DFT results

We ran MACE-MPA-0 (machine-learned potential) on In4Ga4Sb3As5 in P3m1 and found that its G<sub>VRH</sub> is 23.21 GPa, its aggregate Young's modulus Y (VRH) is 60.17 GPa, its C<sub>11</sub> is 78.96 GPa, its C<sub>12</sub> is 37.55 GPa, its C<sub>13</sub> is 27.16 GPa and its C<sub>33</sub> is 101.7 GPa.
When BaSrTe<sub>2</sub>O<sub>6</sub> in Pm is calculated with SevenNet-l3i5+D3(BJ) (machine-learned potential), the G<sub>VRH</sub> is 21.74 GPa and the aggregate Young's modulus Y (VRH) is 56.49 GPa.